First-principles data

PBE gives ordered Cs0.5Na0.5F in P4/mmm a formation energy of -2.44 eV/atom.
r2SCAN predicts that In2GaSb3 in Imm2 (remark: doubtful: it includes the strain energy of another functional's geometry) has a formation energy of -0.22 eV/atom.
PET-MAD-S 1.6 (machine-learned potential) gives TiSn3S7Te in R3m a formation energy of -0.70 eV/atom.
PBE gives MgHg3O4 in P3m1 a formation energy of -0.91 eV/atom.